First-principles data

HSE06 on r²SCAN geometries run on non-crystalline InGaZnO4, Zn atom (bonded to 4 O; 3.69 Å from the defect) at an O vacancy (charge +2; the missing O was bonded to 1 In, 1 Ga and 1 Zn; nearest metals In at 2.1 Å, Zn at 2.2 Å, Ga at 2.4 Å, Zn at 2.9 Å and Zn at 3.0 Å) (remark: such values missed their lab check; a learned potential made the glass; the sign means little, as η is near 1) finished: ⁶⁷Zn NMR quadrupolar coupling parameter C_Q = 10.8 MHz
r2SCAN run on a-In-Zn-O (cation ratio In:Zn = 1:3), Zn atom (bonded to 4 O; 3.06 Å from the defect) at interstitial H (charge -1; as H on metal; nearest metals Zn at 1.6 Å, Zn at 1.7 Å, In at 2.7 Å, Zn at 2.7 Å and In at 2.8 Å) (remark: such values missed their lab check; a learned potential made the glass; usually not the lowest form at this charge) finished: ⁶⁷Zn NMR quadrupolar coupling parameter C_Q = 13.2 MHz, electric field gradient asymmetry parameter = 0.43
LAK on r²SCAN geometries run on a-InGaZnO (In:Ga:Zn = 1:1:2), Zn atom (bonded to 3 O; to 4 O without the defect; 3.72 Å from the defect) at an O vacancy holding one H (charge -1; as H on metal; the missing O was bonded to 3 In and 1 Zn; nearest metals Zn at 1.9 Å, In at 2.2 Å, In at 2.6 Å, In at 3.1 Å and Zn at 3.7 Å) (remark: such values missed their lab check; a learned potential made the glass; metals trap two of the electrons, and in HSE06 such forms are almost never as stable as charge +1; includes a lasting rearrangement of the glass) finished: ⁶⁷Zn NMR quadrupolar coupling parameter C_Q = 42.7 MHz
r2SCAN run on a-InGaZnO (In:Ga:Zn = 1:3:6), Zn atom (bonded to 4 O; 3.13 Å from the defect) at an O vacancy holding one H (charge +1; as H on metal; the missing O was bonded to 2 Ga and 2 Zn; nearest metals Ga at 1.9 Å, Zn at 2.1 Å, Zn at 2.5 Å, Ga at 3.0 Å and Zn at 3.1 Å) (remark: such values missed their lab check; a learned potential made the glass) finished: ⁶⁷Zn NMR quadrupolar coupling parameter C_Q = -25.4 MHz, electric field gradient asymmetry parameter = 0.61